DFT results

Task: estimate the PBEsol on r²SCAN+rVV10 geometries result for a free-standing (100) film of 6 cation layers cut from cubic (Fm-3m) ZrO2 (with 1 H2O taken up on each face per 26 Å² cell) (remark: the same calculation in r2SCAN+rVV10 missed its lab check; the film left that phase as it relaxed, and what it became depends on the search; the bare film was held to its symmetry).
Answer: total-energy change on adsorption per H2O added to the pristine slab (negative if stabilizing) -3.541 eV

Q: What does r²SCAN on r²SCAN+rVV10 geometries give for a freestanding (101)-oriented tetragonal HfO2 (P42/nmc) thin film with a thickness of 5 cation layers (indexing cell 3.6 Å × 3.6 Å × 5.2 Å, H2O uptake of 4 per 45 Å² per side) (remark: the same calculation in r2SCAN+rVV10 missed its lab check; the bare film is only metastable; it may have no barrier to the lower form; only metastable)?
A: The total-energy change on adsorption per H2O added to the pristine slab (negative if stabilizing) is -1.179 eV.